First-principles data

Q: What does PET-OMAD-S (machine-learned potential) give for Ta₅NbRu₆ (No. 12)?
A: The heat of formation is -0.29 eV/atom.

Task: estimate the RPBE result for ordered PbZr₀.₅Ti₀.₅O₃ (No. 225).
Answer: calculated bandgap energy 2.41 eV

Task: estimate the GFN1-xTB (tight binding) result for ordered WS₁.₂₅Se₀.₇₅ (No. 156) (-3% biaxial strain in the (0001) plane, other dimensions held).
Answer: calculated bandgap energy 1.08 eV

Task: estimate the LDA result for trinickel silicide (Ni₃Si) (No. 221) (on the lattice of Ni3Ge).
Answer: bulk modulus 207 GPa